Calculated properties

r2SCAN gives CrGa2Rh4Y (P4/mmm, tetragonal) a mean atoms-in-molecules (AIM) charge on Y of 1.61 e, a mean atoms-in-molecules (AIM) charge on Cr of 0.98 e, a mean atoms-in-molecules (AIM) charge on Rh of -0.82 e and a mean atoms-in-molecules (AIM) charge on Ga of 0.33 e.
r²SCAN+rVV10 predicts that C5H8Cl8N6O4P6 (P-1, triclinic) has a mean atoms-in-molecules (AIM) charge on C of 0.34 e, a mean atoms-in-molecules (AIM) charge on H of 0.08 e, a mean atoms-in-molecules (AIM) charge on P of 3.48 e, a mean atoms-in-molecules (AIM) charge on O of -1.37 e, a mean atoms-in-molecules (AIM) charge on N of -2.14 e and a mean atoms-in-molecules (AIM) charge on Cl of -0.62 e.
r2SCAN gives Na2LiAlAs2 (Cmce) a mean atoms-in-molecules (AIM) charge on Na of 0.83 e, a mean atoms-in-molecules (AIM) charge on Li of 0.86 e, a mean atoms-in-molecules (AIM) charge on Al of 1.95 e and a mean atoms-in-molecules (AIM) charge on As of -2.23 e.
r2SCAN gives TiO2 (P3121) a mean atoms-in-molecules (AIM) charge on Ti of 2.30 e and a mean atoms-in-molecules (AIM) charge on O of -1.15 e.
r2SCAN gives Eu5Ge3 (I4/mcm) a mean atoms-in-molecules (AIM) charge on Eu of 1.10 e and a mean atoms-in-molecules (AIM) charge on Ge of -1.84 e.
r2SCAN gives PdS4Ti2 (Fd-3m, cubic) a mean atoms-in-molecules (AIM) charge on Pd of 0.30 e, a mean atoms-in-molecules (AIM) charge on Ti of 1.80 e and a mean atoms-in-molecules (AIM) charge on S of -0.98 e.
r2SCAN gives CeF12Pd3Rb2 (R-3m, rhombohedral) a mean atoms-in-molecules (AIM) charge on Rb of 0.93 e, a mean atoms-in-molecules (AIM) charge on Ce of 2.57 e, a mean atoms-in-molecules (AIM) charge on Pd of 1.15 e and a mean atoms-in-molecules (AIM) charge on F of -0.66 e.
r2SCAN gives Au4GeSi3Sr2 (P-4m2, tetragonal) a mean atoms-in-molecules (AIM) charge on Sr of 1.43 e, a mean atoms-in-molecules (AIM) charge on Au of -1.01 e, a mean atoms-in-molecules (AIM) charge on Ge of 0.17 e and a mean atoms-in-molecules (AIM) charge on Si of 0.33 e.
r2SCAN gives Cu5Zn2Si (I4/mmm) a mean atoms-in-molecules (AIM) charge on Cu of -0.07 e, a mean atoms-in-molecules (AIM) charge on Zn of 0.16 e and a mean atoms-in-molecules (AIM) charge on Si of 0.03 e.
r²SCAN+U predicts that Tl2NpBr2Cl4 (C2/m) has a mean atoms-in-molecules (AIM) charge on Tl of 0.78 e, a mean atoms-in-molecules (AIM) charge on Np of 2.28 e, a mean atoms-in-molecules (AIM) charge on Br of -0.61 e and a mean atoms-in-molecules (AIM) charge on Cl of -0.66 e.
r2SCAN predicts that Sc4Pb2N (I4/mmm) has a mean atoms-in-molecules (AIM) charge on Sc of 1.51 e, a mean atoms-in-molecules (AIM) charge on Pb of -2.00 e and a mean atoms-in-molecules (AIM) charge on N of -2.04 e.
r²SCAN+rVV10 predicts that C6H12N2O4 (P21, monoclinic) has a mean atoms-in-molecules (AIM) charge on C of 0.76 e, a mean atoms-in-molecules (AIM) charge on H of 0.25 e, a mean atoms-in-molecules (AIM) charge on O of -1.26 e and a mean atoms-in-molecules (AIM) charge on N of -1.26 e.
r2SCAN predicts that Mg2P4Sr3 (C2/m, monoclinic) has a mean atoms-in-molecules (AIM) charge on Sr of 1.44 e, a mean atoms-in-molecules (AIM) charge on Mg of 1.59 e and a mean atoms-in-molecules (AIM) charge on P of -1.87 e.
r²SCAN+U gives CuMnO6Ta (P42nm, tetragonal) a mean atoms-in-molecules (AIM) charge on Cu of 1.50 e, a mean atoms-in-molecules (AIM) charge on Mn of 2.07 e, a mean atoms-in-molecules (AIM) charge on Ta of 3.05 e and a mean atoms-in-molecules (AIM) charge on O of -1.10 e.
r2SCAN gives Mg2Na3O6Ru (C2/m, monoclinic) a mean atoms-in-molecules (AIM) charge on Na of 0.86 e, a mean atoms-in-molecules (AIM) charge on Mg of 1.75 e, a mean atoms-in-molecules (AIM) charge on Ru of 2.07 e and a mean atoms-in-molecules (AIM) charge on O of -1.36 e.
r2SCAN gives Al3La2Mg (P63/mmc, hexagonal) a mean atoms-in-molecules (AIM) charge on La of 1.03 e, a mean atoms-in-molecules (AIM) charge on Mg of 1.35 e and a mean atoms-in-molecules (AIM) charge on Al of -1.14 e.